Computed values

We ran DFT-r2SCAN on triclinic Hf12 S3 Te1 (P1) and found that its mean distance from S to its 9 nearest neighbours is 2.770 Å.